Calculations on Al/Ru-terminated RuAl(110) with adsorbed Ru(CH3)Cl3 with rev-vdW-DF2 yield a shortest bond from adsorbate Ru to surface Al of 2.31 Å, a shortest bond from adsorbate Ru to surface Ru of 2.84 Å, a shortest bond from adsorbate C to surface Ru of 2.31 Å, a shortest bond from adsorbate H to surface Ru of 1.79 Å, a shortest bond from adsorbate Cl to surface Ru of 2.37 Å and a Ru-C bond length within the adsorbate of 2.07 Å.